DFT results

1. rhombohedral SnCu₄P₁₀ (space group R3m): r²SCAN a 7.274 Å, cell length c 17.76 Å
2. Ga2AlN3 (space group P3m1), C substituting for N (site 5 of 6), 16.7% C: PBE a 3.183 Å, cell length c 15.82 Å, mean distance between the dopant and its 4 nearest neighbours 2.023 Å, relative change in volume per atom 1.593 %
3. Mn4Al11 (space group P-1), Co substituting for Mn (site 1 of 2), 1 in 8: PBE a 5.039 Å, b lattice parameter 5.021 Å, cell length c 8.750 Å, mean distance between the dopant and its 10 nearest neighbours 2.617 Å, relative change in volume per atom -0.415 %
4. hexagonal Nb₂CP (space group P6₃/mmc), oxygen replacing carbon (OC), 1 in 8: r²SCAN a 3.310 Å, cell length c 11.52 Å, mean distance between the dopant and its 6 nearest neighbours 2.323 Å, relative change in volume per atom 0.141 %